Calculated properties

Formula  Symmetry  Functional  Result
ScPd2Al  P4/mmm  r2SCAN meta-GGA  resistivity–mean free path product along the worst axis 10.7 ×10⁻¹⁶ Ω m²
Fe3PdAl4  P2/m  r2SCAN meta-GGA  net magnetic moment μ 0.0 μ_B/atom
La3AlC3  Pmma  r2SCAN+rVV10  bulk modulus K 66 GPa
Ba2ZnSb  Amm2  r2SCAN+rVV10  nearest-neighbour bond length d(Zn–Sb) 2.96 angstrom; nearest-neighbour bond length d(Ba–Zn) 3.52 angstrom; nearest-neighbour bond length d(Ba–Sb) 3.54 angstrom